{"formula": "tetragonal ThZn4 (001)", "sg": "I4/mmm", "case": "terminated by half a layer of Zn, with Zn beneath", "xc": "r²SCAN", "work function [eV]": 4.15}
{"formula": "La3Cu3Sb4", "sg": "I-43d", "case": "interstitial H, in the growth that favours it most", "xc": "r2SCAN with HSE06 band edges", "formation energy (charge +1, Fermi level at VBM) [eV]": 1.00, "formation energy (charge 0, Fermi level at VBM) [eV]": 1.53, "formation energy (charge -1, Fermi level at VBM) [eV]": 2.32}
{"formula": "monoclinic ZnVP2O7 (010)", "sg": "P21/c", "case": "Zn-terminated, with V beneath, from the bulk band edges", "xc": "HSE", "electron affinity χ [eV]": 1.45}
{"formula": "Cr2AlB2 MAB phase (110)", "case": "Cr-terminated, with B beneath", "xc": "r²SCAN", "surface energy [J m⁻²]": 3.16}
{"formula": "Co2Mn0.25Nb0.75Ga", "sg": "Fm-3m", "case": "random mixed crystal", "xc": "r²SCAN", "volume per atom [A^3/atom]": 12.6}
{"formula": "monoclinic NH4Sn(SO4)F (100)", "sg": "P21/c", "case": "terminated by F (out of HSF), with Sn, H, O, NHO2, HS (out of HSF) and H beneath", "xc": "r2SCAN+rVV10", "surface energy [J m⁻²]": 0.36}
{"formula": "tetragonal LaCo2B2 (001)", "sg": "I4/mmm", "case": "terminated by half a layer of La, with B beneath", "xc": "r²SCAN", "outward relaxation of surface La atoms relative to the slab center [Å]": -0.35}
{"formula": "Ba3SrBiO6", "sg": "R-3", "case": "(11-20) surface, ending in Ba2O over O", "xc": "r²SCAN", "surface energy [J m⁻²]": 0.65}
{"formula": "CdZn4S5", "sg": "P3m1", "case": "interstitial Zn", "xc": "HSE", "remark": "further charges may be stable", "trap level Et − Ev (2+/+) [eV]": 1.64, "trap depth Ec − Et (2+/+) [eV]": 0.93, "trap level Et − Ev (+/0) [eV]": 1.92, "trap depth Ec − Et (+/0) [eV]": 0.64}
{"formula": "Sc2O3", "sg": "Ia-3", "case": "Ge migration by the vacancy mechanism, bixbyite, on Sc's site, paired with a vacancy of Sc, charge -2", "xc": "HSE", "3D migration energy barrier Em [eV]": 2.39, "highest TS energy among impurity hops [eV]": 2.26}
{"formula": "beta-silicon nitride", "case": "interstitial oxygen", "xc": "r²SCAN", "remark": "the host may rearrange around O_i(-2)", "metastable trap level Et − Ev (-/2-) [eV]": 1.82}
{"formula": "tetragonal PrPd2Si2 (103)", "sg": "I4/mmm", "case": "Pd-terminated, with Si beneath", "xc": "r²SCAN", "average surface stress (fxx + fyy)/2 (positive in tension) [N/m]": 0.9}
{"formula": "Ni0.75Fe0.25TiO3", "sg": "R-3", "case": "random mixed crystal", "xc": "r2SCAN+U", "formation enthalpy [eV atom⁻¹]": -2.51}
{"formula": "chalcopyrite CdGeAs2", "sg": "I-42d", "case": "(110) surface, ending in As over CdGe, from the bulk band edges", "xc": "r2SCAN+rVV10", "electron affinity χ [eV]": 4.81}
{"formula": "marcasite-type ruthenium ditelluride (101)", "case": "Te-terminated, with Ru beneath, from the bulk band edges", "xc": "r²SCAN", "electron affinity χ [eV]": 4.16}
{"formula": "4H-silicon carbide", "case": "scandium incorporated on the silicon sublattice neighboring interstitial fluorine", "xc": "HSE", "binding energy (Fermi energy at the valence band edge, isolated defects minus complex) [eV]": 1.43, "binding energy (Fermi energy at mid-gap, isolated defects minus complex) [eV]": 0.22, "binding energy (Fermi energy at the conduction band edge, isolated defects minus complex) [eV]": 0.16, "binding energy (neutral pair from neutral constituents, isolated defects minus complex) [eV]": 2.89}
{"formula": "hexagonal tungsten bronze-type aluminium fluoride", "case": "germanium incorporated on the aluminum sublattice, site 8d at 0.25 0.25 0", "xc": "r2SCAN with HSE06 band edges", "zero-phonon line (ZPL) for hole capture at q = 0 [eV]": 6.49, "relaxation energy for hole capture in charge state 0 [eV]": 2.63, "average phonon energy ⟨ħω⟩ for hole trapping at a defect of charge 0 [meV]": 71, "lower bound on the Huang–Rhys factor S for hole capture in charge state 0": 36.8, "classical hole capture barrier from the configuration coordinate diagram (initial charge 0) [eV]": 1.41, "free-to-bound emission peak (radiative hole capture, initial q = 0) [eV]": 3.86}
{"formula": "Mn3(PO4)2", "sg": "P21/c", "case": "(10-2) surface, ending in O over MnO", "xc": "r2SCAN+U", "computed band gap at the surface [eV]": 3.35}
{"formula": "tetragonal thorium oxyselenide (ThOSe)", "sg": "P4/nmm", "case": "interstitial oxygen", "xc": "r2SCAN with HSE06 band edges", "remark": "further charges may be stable", "FWHM at 300 K of the luminescence from hole capture by a centre of charge -2 [eV]": 0.39}
{"formula": "cubic Ti8CN7", "sg": "Fm-3m", "case": "neutral vacant titanium site, site 8c at 0.25 0.25 0.25, Ti-rich", "xc": "r²SCAN", "formation energy of the unrelaxed defect [eV]": 4.15, "total magnetic moment change ΔM [μB]": 0.0}
{"formula": "BaSrZn2O2Se2", "sg": "P3m1", "case": "N on Se's site, site 1b at 1/3 2/3 0.21", "xc": "r2SCAN with HSE06 band edges", "unpaired-electron count n_unp at a net charge of 0": 1, "unpaired-electron count n_unp at a net charge of -1": 0.00}
{"formula": "tetragonal Pd4Sb (101)", "sg": "I4/m", "case": "Pd-terminated, with Pd and Sb beneath", "xc": "r²SCAN", "surface energy [J m⁻²]": 1.41}
{"formula": "TaRuSi", "sg": "Ima2", "case": "neutral Ta vacancy, site 4b at 0.25 0.22 0.36, Ta-rich", "xc": "r²SCAN", "formation energy of the unrelaxed defect [eV]": 1.99, "total magnetic moment change ΔM [μB]": 0.0}
{"formula": "hexagonal CaZnSn (0001)", "sg": "P63/mmc", "case": "terminated by half a layer of Ca, with ZnSn beneath", "xc": "r²SCAN", "average surface stress (fxx + fyy)/2 (positive in tension) [N/m]": -0.5}